WAs2 (space group C2/m), Li substituting for W, 1 in 12 | HSE (remark: doubtful: it includes the strain energy of another functional's geometry) | substitution energy: -0.35 eV
wurtz-kesterite CoLi2S4Sn, Zn_Li (site 2 of 2), 1 in 8 | DFT-LDA (remark: doubtful: it includes the strain energy of another functional's geometry) | substitution energy: 1.06 eV
TiNb3CN3 (space group Pm-3m), Si substituting for C, 1 in 4 | OFR2 (remark: doubtful: it includes the strain energy of another functional's geometry) | substitution energy: 4.24 eV
ruthenium monoboride (space group P-6m2), Sb_Ru, 1 in 18 | SG4 (remark: doubtful: it includes the strain energy of another functional's geometry) | substitution energy: 4.78 eV
Ge4Ir (space group P3_121), Cd_Ge (site 2 of 3), 1 in 24 | AM05 (remark: doubtful: it includes the strain energy of another functional's geometry) | substitution energy: 1.02 eV
tetragonal dichromium boride, Te_B, 1 in 8 | HSE | substitution energy: 6.97 eV
AuCu5Sn6 (space group R-3), In substituting for Sn, 1 in 12 | SevenNet-l3i5 (machine-learned potential) | substitution energy: 0.01 eV
Ag3Al5 (space group P-4m2), Cd_Ag (next to 4 Ag and 8 Al), 1 in 12 | mBEEF (remark: doubtful: it includes the strain energy of another functional's geometry) | substitution energy: 0.54 eV
Mg3CdZn4S8 (space group P3m1), Ag substituting for Mg (site 1 of 3), 1 in 9 | r²SCAN | substitution energy: 4.15 eV
C2MnRuY (space group I-4m2), Mo_Ru, 1 in 5 | HSE (remark: doubtful: it relaxed to a cell whose proportions differ from the given one's by over 8%) | substitution energy: 0.31 eV
Al3As6In4P (space group R3m), Hg_In (site 1 of 4), 1 in 12 | GGA-PBEsol (remark: doubtful: it relaxed to a cell whose proportions differ from the given one's by over 8%) | substitution energy: 1.10 eV
ClH2I3Y2 (space group P3m1), Br_Cl, 1 in 4 | r2SCAN+D3(BJ) | substitution energy: 0.36 eV
S7TeVW3 (space group P3m1), Sb_W (site 1 of 3), 1 in 12 | rVV10 | substitution energy: 4.94 eV
LaNRh2Si2 (space group I4/mmm), O_N, 1 in 5 | r²SCAN | substitution energy: -1.93 eV
1T'-tantalum ditelluride (space group C2/m), Sb_Te (site 3 of 3), 1 in 18 | r2SCAN-L (remark: doubtful: it includes the strain energy of another functional's geometry) | substitution energy: 0.99 eV
epsilon-indium(III) sulfide, Y_In, 1 in 12 | BLYP (remark: doubtful: it includes the strain energy of another functional's geometry) | substitution energy: -4.26 eV
cubic pyrochlore calcium pyrotantalate, Fe_Ta, 1 in 8 | r²SCAN (remark: doubtful) | substitution energy: 7.62 eV
C2Nb3P2Ti (space group P3m1), Bi_P (next to 3 Nb and 3 Ti), 1 in 8 | GGA-PBEsol | substitution energy: 3.32 eV
CaLaCuSe2Te (space group Cmcm), Mg substituting for Cu, 1 in 6 | r²SCAN | substitution energy: -0.21 eV
FePd7 (space group Fm-3m), Ni_Fe, 1 in 4 | GGA-PBEsol | substitution energy: 0.43 eV
M-type gadolinium tantalate, Li_Ta, 1 in 4 | r²SCAN | substitution energy: 12.47 eV
skippenite (Bi2Se2Te), Cd_Bi, 1 in 14 | DFT-LDA (remark: doubtful: it includes the strain energy of another functional's geometry) | substitution energy: 0.40 eV
NaPb2O6I (space group P21/c), N substituting for O (site 3 of 3), 1 in 24 | SevenNet-0 (machine-learned potential) | substitution energy: 4.38 eV
BeCN2 (space group I-4m2), Ge substituting for C, 1 in 9 | DFT-LDA (remark: doubtful: it includes the strain energy of another functional's geometry) | substitution energy: 3.97 eV